DFT results

Calculations on the splitting of adsorbed Ti(CH₃)Cl₃ into adsorbed Ti(CH₃)Cl₂ and one chlorine adatom on Al-terminated Al₃Ti(110) with aluminum predeposited at an areal density of 17.1 atoms/nm² (1.4 nm² cell) with r²SCAN+rVV10//rev-vdW-DF2 (remark: the same calculation in rev-vdW-DF2 missed its lab check on clean surfaces' barriers; DFT didn't follow the whole path) yield an activation energy from the adsorbed reactant of 0.09 eV and an ETS relative to the gas-phase reactant of -0.34 eV.
With r²SCAN, we obtain for O on Sb's site in zinc-blende GaSb (F-43m) (net spin 0 μB at charge +1 and 1 μB at charge 0) (remark: one charge is never the lowest (negative U); this method missed its lab check) a trap level Et − Ev (1+/0) of 0.28 eV and a trap depth Ec − Et (1+/0) of 0.14 eV.
Calculations on an O atom (bonded to 1 In and 3 Zn; 2.99 Å from the defect) at interstitial H (charge -1; as H on metal; nearest metals Zn at 1.7 Å, In at 2.0 Å, Zn at 2.7 Å, In at 2.8 Å and Zn at 2.9 Å) in amorphous In-Zn mixed oxide with a molar In-to-Zn ratio of 1:2 with r²SCAN (remark: not checked against measurements; a learned potential made the glass; usually not the lowest form at this charge; includes a lasting rearrangement of the glass; without the cell's charged background, about 0.2 eV higher per unit of positive charge; with the core hole its sign may differ) yield an initial-state ΔBE(O 1s) vs. the O mean in the defect-free film of 0.27 eV and an initial-state O 1s core-level binding energy shift relative to the same atom in the defect-free structure of 0.20 eV.
Calculations on Ta on Al's site in alpha-Al2O3 (R-3c) (charge +1, spin 1/2, about C1 symmetry, nucleus: Al with 6 O at 1.82 to 2.01 Å, 2.87 Å from the atom with the most spin) with DD-PBE0 on HSE06 geometries yield a ²⁷Al quadrupolar coupling constant of -2.68 MHz and a net spin within the atom's Voronoi cell of 0.005 electrons.